First-principles data

When Li3Ta3W2Te10 (Cm) (temperature: 300) is calculated with Boltzmann equation in PET-MAD, on a structure that the potential relaxed and DFT didn't, the direction-averaged lattice thermal conductivity at 300 K from the phonon BTE with a machine-learning interatomic potential is 1.99 W/mK, the κ_L,avg (300 K, isotopically pure, BTE, MLIP) is 2.00 W/mK, the average phonon broadening relative to mode frequency at 300 K from the BTE with a machine-learning force field is 5.06 %, the wave-like tunneling fraction of κ_L at 300 K from the Boltzmann transport equation with a machine learning potential is 8.61 %, the Γ_4ph/Γ_total of heat-carrying modes (300 K, BTE, ML potential) is 9.9 % and the phonon mean free path at 50% cumulative lattice thermal conductivity at 300 K (BTE, machine-learning potential) is 16.7 nm.
When tetragonal ZrSn2O6 (P4_2/mnm) (temperature: 300) is calculated with Boltzmann equation in r2SCAN, the Tr(κ_L)/3 (r2SCAN, T = 300 K) is 25.0 W/mK, the lowest principal lattice thermal conductivity at 300 K from the phonon Boltzmann equation with r2SCAN force constants is 22.74 W/mK, the ratio of maximum to minimum directional lattice thermal conductivity at 300 K from the Boltzmann transport equation with the r2SCAN functional is 1.30, the mean phonon Γ/ω at 300 K (r2SCAN BTE) is 1.14 % and the relative coherence contribution to the lattice thermal conductivity at 300 K (BTE, r2SCAN) is 2.15 %.
When tetragonal MgHg2 (I4/mmm) (spin-orbit: if heavy) is calculated with Eliashberg theory (on r2SCAN's linear response, with PBEsol's spin-orbit correction), the clean-limit coherence length (r2SCAN, with any SOC correction) is 839 nm and the λ⟨ω²⟩ (r2SCAN, with any SOC correction) is 52 meV².
When cubic Y3ScO6 (Ia-3) is calculated with r2SCAN0 (remark: without LO-TO splitting), the highest phonon wavenumber at q = 0 (without LO–TO splitting) is 623 1/cm.
When a (001) slab of orthorhombic VReS4 (Pbcm) is calculated with r2SCAN+rVV10, the IP is 5.62 eV.
We ran r2SCAN on rhombohedral In3GeO6 (R-3) and found that its formation energy from the elements is -1.67 eV per atom.
We ran r2SCAN on Mg17HgSi9 (R3) and found that its formation energy from the elements is -0.17 eV per atom.
We ran Meep, on r2SCAN on orthorhombic ScIr3B (Pbam) and found that its wire-grid polarisation extinction ratio for 365 nm light is 36.9 dB and its 365 nm transmittance as a wire-grid polarizer is 65 %.
When monoclinic Ag2Ni3Mn3FePd(AsO4)2(PO4)4 (C2) (temperature: 300) is calculated with Boltzmann equation in r2SCAN+U (remark: without scattering by spins), the r2SCAN+U direction-averaged lattice thermal conductivity κ_L at 300 K is 1.33 W/mK, the minimum over directions of the lattice thermal conductivity κ_l at 300 K from Boltzmann transport using r2SCAN with a Hubbard U correction is 1.13 W/mK and the lattice thermal conductivity anisotropy κ_max/κ_min at 300 K (r2SCAN+U, BTE) is 1.38.
We ran r2SCAN on YIn2N3 (Cmc21) and found that its computed bandgap energy is 1.57 eV.
Experimentally, NbO2 (I41/a) has a band gap of 0.88 eV. When alpha-NbO2 (I4_1/a) is calculated with HSE06, the computed bandgap energy is 1.50 eV.
We ran r2SCAN+U on monoclinic CrNbO4 (C2/m) and found that its total magnetic moment per atom is 0.00 Bohr magnetons per atom.
When monoclinic Cu2MoO4 (P2/c) is calculated with r2SCAN+U, the modulus of rigidity is 27 GPa and the Young's modulus is 73 GPa.
We ran r2SCAN on monoclinic Ti8C4N3 (C2/m) and found that its compression modulus is 250 GPa.
When the (001) surface of KBiF4 (Pnma) is calculated with r2SCAN, the surface energy is 0.41 J/m2.
When rhombohedral Sc2SnTe3Se (R3m) is calculated with r2SCAN, the V/N is 30.3 Å³/atom.